Calculated properties

We ran PBE0-D3(BJ)//ωB97X-D3(BJ) on the gas-phase proton-transfer reaction PtHCl(CO)2 + H2 → PtH2(CO)2 + HCl (remark: the same calculation in ωB97M-V missed its lab check on transition metals' reaction enthalpies) and found that its heat of reaction ΔH at 298 K is 30.0 kJ/mol.
We ran PBE0-D3(BJ)//ωB97X-D3(BJ) on the gas-phase proton-transfer reaction WF4I2 + HI → WF3I3 + HF (remark: the same calculation in ωB97M-V missed its lab check on transition metals' reaction enthalpies) and found that its heat of reaction ΔH at 298 K is 39.2 kJ/mol.
When the gas-phase proton-transfer reaction RhCl(CO)2 + PH3 → Rh(PH2)(CO)2 + HCl is calculated with r2SCAN-D4//ωB97X-D3(BJ) (remark: the same calculation in ωB97M-V missed its lab check on transition metals' reaction enthalpies), the heat of reaction ΔH at 298 K is 37.5 kJ/mol.
We ran PBE0-D3(BJ)//ωB97X-D3(BJ) on the gas-phase protolysis Hf(N(CH3)2)3Cp + CH3OH → Hf(N(CH3)2)3(CH3O) + CpH (remark: the same calculation in ωB97M-V missed its lab check on transition metals' reaction enthalpies) and found that its heat of reaction ΔH at 298 K is 11.2 kJ/mol.
We ran CCSD(T)//ωB97X-D3(BJ) on the gas-phase ligand exchange PtH(CH3)2Cp + SiH4 → PtH2(CH3)Cp + SiH3CH3 (remark: not checked against measurements) and found that its heat of reaction ΔH at 298 K is -57.4 kJ/mol.
When the gas-phase reaction CoCp2 + C6H5OH → Co(OC6H5)Cp + CpH (second reactant: a molecular model of a phenolic hydroxyl; surface modeled: an oxidised carbon mask, or a resist) is calculated with PBE0-D3(BJ)//ωB97X-D3(BJ) (remark: not checked against measurements; a ground state's spin is unsure), the heat of reaction ΔH at 298 K is 70.2 kJ/mol.
We ran PBE0-D3(BJ)//ωB97X-D3(BJ) on the gas-phase abstraction Ir(MeCp)(chd) + O → Ir(cyclo[CH2CHCHCHCHCH])(MeCp) + OH (chd: 1,3-cyclohexadiene) (remark: the same calculation in ωB97M-V missed its lab check on transition metals' reaction enthalpies) and found that its heat of reaction ΔH at 298 K is -61.8 kJ/mol.
When the bimolecular oxidative-addition reaction between Mo(C6H6)(CO)2(g) and SiH2Cl2(g) producing Mo(SiH2Cl)(C6H6)Cl(CO)2(g) is calculated with PBE0-D3(BJ)//ωB97X-D3(BJ) (remark: the same calculation in ωB97M-V missed its lab check on transition metals' reaction enthalpies; the path may end in a higher isomer of the product), the heat of reaction ΔH at 298 K is -107.4 kJ/mol.